Simulation summary

[r²SCAN+U+rVV10] NiMn2O6 in C2/m: minimum Ni–O interatomic distance = 1.87 angstrom, minimum Mn–O interatomic distance = 1.90 angstrom
[r²SCAN shifted to the HSE06 gap] RbBe2AlF8 in No. 166: n_∞ = 1.33, ε_inf = 1.77, n at 589 nm = 1.33, static electronic birefringence = 0.001, Δn(589 nm) = 0.001, Abbe number = 130
[DFT (r2SCAN)] La3Pt4Si2 in No. 12: 3p-projected electron count per Si site in the occupied bands = 2.9, DOS-weighted average of E − E_F over occupied Si 3p states = -3.07 eV
[hybrid DFT (HSE06)] YAuSnTe3 in No. 11: calculated E_g^dir = 1.13 eV, calculated E_g^SOC = 0.82 eV, calculated E_g^dir (with SOC) = 1.02 eV
[r²SCAN+rVV10] InSnSbSe in No. 160: position of the reflectivity dip = 410 nm, reflectance R(λ_dip) = 45 %
[r²SCAN+rVV10] Cs2Sc2USe6 in No. 12: average Bader charge of Cs = 0.80 e, average Bader charge of Sc = 1.81 e, average Bader charge of U = 1.99 e, average Bader charge of Se = -1.20 e
[hybrid DFT (HSE06)] LiZn2Mn3O8 in No. 12: calculated E_g^dir = 2.36 eV
[DFT (r2SCAN)] β-NbON: ratio of bulk modulus to shear modulus = 2.11, longitudinal sound velocity = 8.19 km s⁻¹, shear sound velocity = 4.42 km s⁻¹, average sound velocity = 4.93 km s⁻¹, T_D = 666 K, minimum lattice contribution to the thermal conductivity = 1.9 W/m-K